DFT results

Mg₂BaSb₂ (space group P3̄m1), on the lattice of BaMg2Bi2 | DFT-LDA | Hill shear modulus 25.07 GPa | polycrystalline Young's modulus (Hill) 60.19 GPa | single-crystal elastic constant C11 67.47 GPa | single-crystal elastic constant C12 16.80 GPa | single-crystal elastic constant C13 17.52 GPa
LiGaGe (space group F-43m) | PET-OMAD-S (machine-learned potential) | longitudinal wave speed cL in a polycrystal 4.637 km s⁻¹ | speed of sound (shear waves, polycrystal) 2.776 km s⁻¹ | Debye temperature ΘD from the average sound velocity 352.5 K
B₃N₂P (space group I4̄m2) | GFN1-xTB (tight binding) | average electron effective mass 1.35 m₀
Sn₂Cu₃Ag₃ (space group P6̄m2) | DFT (PBE) | formation energy from the elements 0.09 eV/atom